| Compound | Case | Functional | Remark | Solute segregation energy, referenced to a substitutional site in bulk Ru (negative values favour segregation) [eV] |
|---|---|---|---|---|
| hcp-Ru STGB (10-13)[1-210] with In solute | replacing Ru at the most compressed boundary site, coverage of one solute atom per 0.67 nm² | r²SCAN | this method missed its lab check | -0.32 |